Simulation summary

We ran HSE06-D3(BJ)//r2SCAN+rVV10 with a CCSD(T) cluster correction on the etch step (*Ge)GeH2F + H(g) → *Ge• + GeH3F(g) (H• breaking the last Ge-Ge back bond) on Ge(111) with one H on each top Ge atom (periodic surface cell, 1.25 nm² in area) (remark: this method missed its lab check on barriers; semilocal DFT tends to lower or remove radicals' barriers) and found that its activation barrier (from the adsorbed state) is 0.30 eV, its transition-state energy (relative to the separated reactants) is 0.30 eV, its reverse barrier (from the adsorbed products) is 1.47 eV and its overall barrier (largest rise from any state to a later one, desorption included) is 0.30 eV.
We ran rev-vdW-DF2//r2SCAN+rVV10 on the reaction GeH3(g) + H* → GeH4(g) (abstraction by a radical) at a surface Ge atom next to Si on H:Si(001)-2×1 (simulation box cross-sectional area: 2.36 nm2) (remark: r2SCAN+rVV10 missed its lab check on barriers; a barrierless path may exist) and found that its activation barrier (from the adsorbed state) is 0.00 eV, its transition-state energy (relative to the separated reactants) is -0.23 eV, its reverse barrier (from the adsorbed products) is 0.54 eV and its overall barrier (largest rise from any state to a later one, desorption included) is 0.18 eV.
We ran HSE06-D3(BJ)//r2SCAN+rVV10 with a ωB97M-V cluster correction on the etch step (*Si)SiH3 + *Si-H → *Si-*Si + SiH4(g) (SiH4 leaving, with a neighbour's H; once the site has reacted with 2 H2) on H-terminated Si(110) (one H per surface Si atom) (simulation box with 1.25 nm² in-plane area) (remark: r2SCAN+rVV10 missed its lab check on barriers; a higher saddle may lie on the way; the saddle covers only part of the step) and found that its activation barrier is 1.75 eV.
We ran HSE06-D3(BJ)//r2SCAN+rVV10 with a ωB97M-V cluster correction on the reaction O-Ta(NMe2)4* + H2O + H2O → O-Ta(NMe2)3(OH)* + HNMe2 + H2O (co-reactant's ligand exchange; following O-H* + Ta(NMe2)5 → O-Ta(NMe2)4* + HNMe2; the grafted Ta is bonded to one O of the surface) on SiO2(101) (α-cristobalite, 4.9 single silanols/nm²) (simulation box cross-sectional area: 1.63 nm2) (remark: r2SCAN+rVV10 missed its lab check on barriers; a barrierless path may exist) and found that its activation barrier (from the adsorbed state) is 0.35 eV, its transition-state energy (relative to the separated reactants) is -0.82 eV, its reverse barrier (from the adsorbed products) is 0.90 eV and its overall barrier (largest rise from any state to a later one, desorption included) is 1.26 eV.
When the reaction GaCl3(g) → GaCl2* + Cl* (dissociative adsorption) at two atoms of one trimer (bare As and bare As) on clean InAs(111)B-2×2 (1.92 nm² cell) is calculated with HSE06-D3(BJ)//r2SCAN+rVV10 (remark: r2SCAN+rVV10 missed its lab check on barriers), the activation barrier (from the adsorbed state) is 1.50 eV, the transition-state energy (relative to the separated reactants) is 0.23 eV and the reverse barrier is 0.95 eV.
We ran HSE06-D3(BJ)//r2SCAN+rVV10 on the etch step (*N)2SiF2 + CHF3(g) → (*N)SiF3 + *N(CHF2) (CHF3 breaking the Si-N back bond; once the site has reacted with 1 HF; the site also has a dative bond to *NH2) on NH2/NH-terminated β-Si3N4(0001) (6.0 NH2/nm², 6.0 NH/nm²) (simulation box with 1.50 nm² in-plane area) (remark: r2SCAN+rVV10 missed its lab check on barriers) and found that its activation barrier (from the adsorbed state) is 3.52 eV, its transition-state energy (relative to the separated reactants) is 3.10 eV and its reverse barrier is 2.75 eV.
We ran PBE0-D3(BJ) on r2SCAN+rVV10 geometries on the reaction La-O + H2O → La-OH + H-O of one molecule with one La-O bond in La2Hf2O7 glass (2.5 Å bond (low-product choice), La attacked with 7 O neighbours, leaving O with 2 Hf and 1 La neighbours at 105° and 108° to the bond) (remark: barely checked against measurements; a learned potential made the glass; other bonds change too; probably about 0.2 eV too low, to judge by coupled cluster on molecules; the search is unsure in glasses with a metal; next to no barrier is left with zero-point energy; the attacked bond doesn't fully break) and found that its activation barrier (from the molecule's lowest state beside the bond) is 0.15 eV.